Calculated properties

Task: estimate the r2SCAN+rVV10 result for the etch step (*Si)GeF3 + F2(g) → *SiF + GeF4(g) (F2 breaking the last Ge-Si back bond; once the site has reacted with 2 F2) on Si₀.₅Ge₀.₅(100) 2×1 with a single F bonded to each dimer atom (at a site where one Ge atom starts bonded to F at 1.70, F at 1.74, F at 1.75, Si at 2.38 Å, 1.22 nm² cell) (remark: one random arrangement of the alloy).
Answer: Si-F distance of the newly formed bond in the product 1.61 angstrom

Task: estimate the r2SCAN+rVV10 result for the etch step (*Si)2(*SiCl)Si• + CF4(g) → (*Si)2(*SiCl)SiF + CF3(g) (the dangling bond taking F from CF4) on Cl-Si(100) surface (2×1, 1 Cl on each dimer atom) (1.18 nm² cell).
Answer: product Si-F bond length (new bond) 1.60 angstrom

Q: What does r2SCAN+rVV10 give for the etch step (*O)3SiCl + HF(g) + H2O(g) → (*O)3SiF + HCl(g) + H2O(g) (HF replacing Cl, with H2O as the proton's relay) on α-cristobalite SiO2(101) with 4.9 single silanols per nm² (1.63 nm² cell)?
A: The product Si-F bond length (new bond) is 1.57 angstrom.

Task: estimate the r2SCAN+rVV10 result for the etch step (*NH)2(*O)Si(OH) + HF(g) → (*NH)(*O)SiF(OH) + *NH2 (HF breaking the Si-N back bond) on a-Si₂N₂O with coverages of 1.7 nm⁻² for NH₂, 3.4 nm⁻² for OH and 3.4 nm⁻² for NH (at the Si that starts bonded to O at 1.62, O at 1.66, N at 1.70 and N at 1.73 Å, whose 1.73 Å bond breaks, 1.18 nm² cell) (remark: its edge-sharing tetrahedra may be unusually reactive; one patch of a glass that a learned potential made; one site of one small amorphous model; the surface is metastable, as it has a lower form).
Answer: product Si-F bond length (new bond) 1.60 angstrom and product N-H bond length (new bond) 1.01 angstrom

Q: What does r2SCAN+rVV10 give for the etch step (*N)2(*NH)SiF + HF(g) + NH3(g) → (*N)2SiF2···*NH2 + NH3(g) (HF adding across the Si-N back bond (to *NH), with NH3 as the proton's relay) on Si₃N₄(0001) (β phase) covered by NH₂ at 6.0 per nm² and NH at 6.0 per nm² (1.50 nm² cell)?
A: The Si-F distance of the newly formed bond in the product is 1.70 angstrom and the N-H distance of the newly formed bond in the product is 1.05 angstrom.

Task: estimate the r2SCAN+rVV10 result for the etch step (*C)3SiF + HF(g) → (*C)2SiF2 + *CH (HF breaking the Si-C back bond) on F-terminated 4H-SiC(0001) (one F per surface Si atom) (0.98 nm² cell) (remark: on the hexagonally stacked one of this polytype's two terraces).
Answer: product Si-F bond length (new bond) 1.58 angstrom and product C-H bond length (new bond) 1.08 angstrom